tetragonal BiGa2S4 (P4/nnc, no. 126), T/K = 600; r2SCAN; lattice contribution to the thermal conductivity: 2.2 W/(m·K); isotope-pure lattice thermal conductivity (LTC): 2.3 W/(m·K); κL at 100 nm grain size: 1.6 W/(m·K); thermal diffusivity of the lattice: 1.4 mm²/s; isochoric volumetric heat capacity: 1.62 MJ/(m³ K); specific-heat-weighted anharmonic phonon linewidth in percent of frequency: 4.1
monoclinic NiVO4 (C2/m, no. 12); r²SCAN+U; rms displacement u_rms of O along [100] at T = 298 K: 0.085 Å; u_rms(O) along b at 298 K: 0.085 Å; √⟨u_c²⟩ of O at 298 K: 0.096 Å
orthorhombic ErAlGe (Cmcm, no. 63); r²SCAN+SOC (remark: The undoped crystal's own electrons and holes change the coefficient by 10 μV/K or more up to 10²¹ per cm³ at 300 K, up to 10²¹ at 600 K and up to 10²¹ at 900 K, and the second set's often at heavier doping and lower temperature too. Those values hang on the overlap, and on giving electrons and holes the same relaxation time. r2SCAN can close a real gap); S_undoped(300 K): 7 uV/K; S_undoped(600 K): 11 uV/K; S_undoped(900 K): 14 uV/K
monoclinic Y2O3 (C2/m), electrons; HSE06+SOC; thermopower at 300 K for a doping level of 1e+18 cm⁻³: -506 uV/K; thermopower at 300 K for a doping level of 1e+19 cm⁻³: -311 uV/K; thermopower at 300 K for a doping level of 1e+20 cm⁻³: -135 uV/K; thermopower at 300 K for a doping level of 1e+21 cm⁻³: -42 uV/K